Crystal	Space group	Case	Theory	Result
ZnCd₂O₃	Imm2	(110) face, terminated by half a layer of O over Cd, from the bulk band edges	r2SCAN	ionization potential 5.50 eV
SrCa2LaPt	P4/mmm	Ca and Sr on each other's sites, charge: 0	r2SCAN	energy to exchange two nearby atoms 0.22 eV